NaBeBr3 in No. 15 was studied in r²SCAN, where its electronic permittivity equals 2.99.
TbTl9 in No. 65 was studied in r²SCAN, where its formation energy equals -0.09 eV/atom.
LaOF in P4/nmm (temperature: 300) was studied in Boltzmann equation in PET-MAD, on a structure that the potential relaxed and DFT didn't, where its share of the lattice thermal conductivity that is tunnelling between modes at 300 K by the Boltzmann equation in a learned potential equals 3 %, its share of the heat-carrying phonons' scattering that is by four-phonon collisions at 300 K by the Boltzmann equation in a learned potential equals 6 % and its free path beyond which half of the heat is carried at 300 K by the Boltzmann equation in a learned potential equals 15.6 nm.
Within r²SCAN+D4, chalcopyrite CdGeAs2 in No. 122 is found to have a density of 5.57 g/cm³ and an energy above competing phases of -18 meV/atom. In the lab, it shows a density of 5.6 g/cm³ (chalcopyrite, pycnometric).
Within r²SCAN+rVV10, HgAsO3 in No. 162 is found to have a volume of 15.6 Å³/atom.
Within r²SCAN, Hf3W2ReGe3 in No. 38 is found to have a volume of 16.8 Å³/atom.
Within r²SCAN, Tc6IrSi in No. 187 is found to have a density of 12.04 g/cm³, an energy above competing phases of 84 meV/atom, a cohesive energy of 6.37 eV/atom and a states at Fermi level of 0.74 per eV per atom.
Ag3PS4 in No. 121 was studied in r²SCAN, where its magnetic moment equals 0.00 μB/atom.
KCuTe2 in No. 139 was studied in r²SCAN+rVV10, for the best-conducting or the mean polarisation, where its energy of the lowest plasmon for the best-conducting or the mean polarisation equals 2.75 eV.
Within GGA-PBE, YbAg3 in No. 139 is found to have a density of 9.91 g/cm³, an energy above competing phases of 53 meV/atom, a cohesive energy of 2.52 eV/atom and a states at Fermi level of 0.84 per eV per atom.
BaSn3 in No. 221 was studied in GGA-PBE, where its magnetic moment equals 0.00 μB/atom.
ZnGaON in Pmn21 was studied in r²SCAN+rVV10 (remark: without LO-TO splitting), where its highest zone-center phonon equals 714 cm-1.